First-principles data

Compound; Symmetry; System; Functional; Computed minimum direct energy gap [eV]; expt.
AlGa2P2Sb; Cm; +2% biaxial strain in the (100) plane, other dimensions held; DFT-LDA; 0.859; -
Br6Cs2GePb; R-3; at 3 GPa; GGA-PBEsol; 0.674; -
ilmenite-type LiNbO3; R-3; -1% biaxial strain in the (11-20) plane; M06-SX; 6.189; unstrained LiNbO3 (R3c): smallest direct gap = 3.8 eV (single crystal, optical absorption)
Al2InN4Sc; C2/m; +2% biaxial strain in the (001) plane; LAK; 2.600; -